r2SCANh predicts that cubic zinc chromite (space group Fd-3m) (biaxially strained by +2.4% in the (001) plane) (remark: not the ground state) has a largest local spin magnetic moment μ_spin of 2.461 μ_B.

PBE+U predicts that orthorhombic CsCoNiF6 (space group Imma) has a largest local spin magnetic moment μ_spin of 3.260 μ_B.